According to r2SCAN, Sc4Rh3Al16 [P4/mmm, No. 123] has an optical reflectivity R at 450 nm of 53 %, an optical reflectivity R at 550 nm of 56 %, an optical reflectivity R at 633 nm of 55 % and an optical reflectivity R at 650 nm of 56 %.
According to r2SCAN, V3PN [Cmcm, No. 63] has an average partial charge on vanadium by Bader partitioning of 1.13 e, an average partial charge on phosphorus by Bader partitioning of -1.66 e and an average partial charge on nitrogen by Bader partitioning of -1.72 e.
According to r2SCAN, YCuZnSi2 [I-4m2, No. 119] has a bulk elastic modulus of 110 GPa.
At the r2SCAN+rVV10 level, OsClF3 [P-1, No. 2] shows an average partial charge on osmium by Bader partitioning of 1.95 e, an average partial charge on chlorine by Bader partitioning of -0.23 e and an average partial charge on fluorine by Bader partitioning of -0.58 e.
At the r2SCAN level, Rb2Li2SnO4 [C2/m] shows an E_hull of 18 meV/atom, an atomisation energy per atom of 3.97 eV per atom, a crystal density of 4.99 g/cc and a spin-orbit-corrected formation energy per atom of -1.827 eV per atom.
According to r2SCAN+U, Mg6ZnCoO8 [P4/mmm, No. 123] has a size of the Co NMR quadrupolar coupling C_Q of 109 MHz and a highest ν_NQR(Co) of 23.3 MHz.
At the r2SCAN level, MgPtAuIn [P4mm] shows a plasma frequency of 7.60 eV, an RMS Fermi velocity of 11.9 ×10⁵ m/s, a bulk resistivity × electron mean free path of 10.3 ×10⁻¹⁶ Ω m², a minimum plasma frequency of 7.41 eV, a maximum plasma frequency of 7.69 eV and a product of bulk resistivity and mean free path (ρ_0λ) along the optimal axis of 10.3 ×10⁻¹⁶ Ω m².
At the r2SCAN+rVV10 level, C4H12I3O2S2Tl [C2/c, No. 15] shows a heat of formation of -0.31 eV per atom.